* TiZrI<sub>4</sub>, Ta<sub>Zr</sub> defect in a sheet, 1 in 6: DFT (PBEsol) a-axis length 3.678 angstrom, length of lattice vector b 6.625 angstrom, separation of the outermost nuclei along the surface normal 4.219 angstrom, average distance from the dopant site to its 8 nearest neighbors 2.873 angstrom, per-atom area change ΔA/A<sub>0</sub> -0.663 %
* Ga<sub>4</sub>ZnIr (I4/mcm, No. 140), neutral V<sub>Zn</sub> defect, 24-atom cell, from the pure elements: DFT (r2SCAN) formation energy 0.9 eV
* RhNbBaAs<sub>2</sub> (I-4m2, No. 119), (100) surface, 12.2 Å film: hybrid DFT (HSE06) (remark: doubtful: it includes the strain energy of another functional's geometry) surface energy σ 1.2 J/m²
* BaGeOsO<sub>6</sub> (P312, No. 149): MACE-MPA-0 (machine-learned potential) (remark: without LO-TO splitting) highest phonon wavenumber at q = 0 (without LO–TO splitting) 683 cm^-1